Computed values

formula & system & theory & remark & result \\
\hline
Mo solute at the Σ3 (112)[1-10] STGB in fcc Rh & substitutional at a Rh site 1.4 Å from the GB plane, one solute per 0.71 nm² & r²SCAN & this method missed its lab check & energy change on moving the solute from a substitutional site in bulk Rh to the segregation site 0.06 eV \\
F at the Rh(111)/β-Si$_3$N$_4$(0001) coincidence interface & substituting at the Rh site of greatest compression, areal density one solute per 1.56 nm², 25:3 cell matching, rotation angle 30°, Si$_3$N$_4$ in-plane strains of 2% and 2% & r²SCAN & not checked against measurements; an idealized interface, with no sites tried inside the Si3N4; the solute relaxes over 1 Å off that site & energy change on moving the solute from a substitutional site in bulk Rh to the segregation site -1.96 eV \\
Ru at the Rh/TiN coincidence phase boundary with (111) planes facing each other and Ti-terminated TiN & 1.00 nm² of interface per solute atom, surface cell ratio 16:13, relative rotation 13.9°, residual TiN strain -0.4% / -0.4% & RPBE & not checked against measurements; an idealized interface, with no sites tried inside the TiN & impurity segregation energy from substitutional solution in bulk rhodium, energetically most favourable site (negative if bound) 0.08 eV \\